We ran PBE against the same mixture on orthorhombic LuFeO3 [Pnma] (compare: mixture) and found that its energy in PBE above the mixture of its competing phases is 30 meV per atom.
We ran PBE on trigonal BaCaFe₄O₈ [P3̄1m] and found that its net magnetic moment is 0.00 μB per atom.
When monoclinic WNi₂Ir₂ [C2/m] is calculated with r2SCAN, the net magnetic moment is 0.15 μB per atom.
We ran PBE on LaTaON₂ perovskite [Imma] and found that its net magnetic moment is 0.00 μB per atom.
When tetragonal V₂Pt [I4/mmm] is calculated with PBE, the calculated band gap is 0.00 eV.
We ran r2SCAN on hexagonal KMo₃S₃ [P6₃/m] and found that its formation energy is -0.95 eV per atom.
We ran r²SCAN+rVV10 on orthorhombic CsHgOBr [Pnma] and found that its formation energy is -1.22 eV per atom.
We ran HSE06 on trigonal Ba₉Dy₄Ga₂O₁₈ [P3̄] and found that its volume is 16.6 Å³ per atom.